| crystal | system | theory | remark | O K-edge onset energy (σ = 0.25 Mb) [eV] | O K-edge XAS intensity-weighted average energy (IWAE, 528–548 eV) [eV] | O K-edge XANES peak energy (peak 1 of 4) [eV] | photon energy of O K-edge absorption peak 2 of 4 [eV] | hν at O K-edge XAS peak 3 of 4 [eV] | O K-edge NEXAFS peak position (4th of 4) [eV] |
|---|---|---|---|---|---|---|---|---|---|
| amorphous InGaZnO4 of low density (4.75 g/cm³) | O atom (neighbours In at 2.05 Å (which has 4 O), In at 2.08 Å (5 O), In at 2.12 Å (6 O)), defect-free, quenched sample 8, 1 eV broadening, energy scale calibrated to ZnO's measured peak | LAK with a full core hole on r2SCAN geometries | such values missed their lab check; a learned potential made the glass | 531.09 | 538.19 | 533.6 | 535.9 | 540.6 | 542.6 |